Calculated properties

## TiTaVC₂ (C2)
RPA@r2SCAN results
excess enthalpy over a mechanical mixture of Immm TiTa₂C₂ and Immm TiV₂C₂: 28.65 meV/atom